Simulation summary

In the lab, undoped CuO2Sc (phase not stated) shows an optical gap of 3.3 eV. When the point defect Si_O in 2H-CuO₂Sc (1 out of 16) is calculated with DFT (PBEsol), the calculated widest gap in the density of states around EF is 0.969 eV and the calculated electronic gap between occupied and empty levels is 0.022 eV.
When the (101̄1) surface plane of anti-CdCl2-type diyttrium carbide (film thickness 12.2 Å) is calculated with MS-B86bl, the DOS within ~0.2 eV of EF is 0.854 states/eV per atom.
We ran DFT (r2SCAN) on the neutral point defect Mg_Rh (next to 4 In and 4 Mg) in orthorhombic InMg₂Rh₃ [No. 65] (54-atom simulation cell, with respect to the elemental phases) (remark: doubtful) and found that its ΔEf is 0.45 eV.
We ran MS-PBEl on the neutral point defect V_Al (site 4 of 5) in orthorhombic Al₅GaN₆ [No. 38] (48 atoms per supercell) and found that its calculated widest gap in the density of states around EF is 3.069 eV and its calculated electronic gap between occupied and empty levels is 0.000 eV.